Computed values

Within HSE06, a K-on-In substitution (KIn) in ordered In$_{0.25}$Al$_{0.75}$As (P$\bar{4}$3m) (chemically ordered alloy) is found to have a distance from the K atom to its nearest neighbour, As (charge -2) of 2.89 Å and a displacement of the K atom from the lattice site (charge -2) of 0.59 Å.